compound & space group & method & volume [Å³ per atom] \\
\hline
hexagonal IrTiGe & P-6m2, #187 & r2SCAN & 15.0 \\